PBEsol+D3(BJ) predicts that a two-dimensional structure of GeSSe in P3m1 (1-layer-thick film) has a ΔHf of -0.15 eV atom⁻¹.
GGA-PBE predicts that Sn₃CGe₂ in P3m1 has a ΔHf of 0.48 eV atom⁻¹.
GGA-PBEsol predicts that Pb₄SnSeS₄ in Imm2 (remark: doubtful: it includes the strain energy of another functional's geometry) has a ΔHf of -0.51 eV atom⁻¹.
SevenNet-l3i5 (machine-learned potential) gives Cs2CdCl2F2 in I4/mmm a ΔHf of -2.05 eV atom⁻¹.
GGA-PBEsol gives K₂Cu₂Cl₃Br₃ in Cm a ΔHf of -1.06 eV atom⁻¹.
r²SCAN gives ordered NbAs₀.₇₅P₀.₂₅ in Cm a ΔHf of -0.87 eV atom⁻¹.
GGA-PBE predicts that Cd6Te5Se in P31m has a ΔHf of -0.48 eV atom⁻¹.
revPBE predicts that ordered Ta₀.₅Nb₀.₅C in R3̄m (remark: doubtful: it includes the strain energy of another functional's geometry) has a ΔHf of -0.65 eV atom⁻¹.